Computed values

[rev-vdW-DF2 on r²SCAN+rVV10 geometries] one W atom on free-standing monolayer h-BN with a single B vacancy whose 3 rim atoms are replaced by O (remark: the same calculation in r2SCAN+rVV10 missed its lab check; a lower state that displaces an atom of the sheet isn't counted): binding energy (at its deepest site, against the free atom, positive if bound) = 0.33 eV, energy relative to an adatom on the pristine sheet (at its deepest site) = 0.02 eV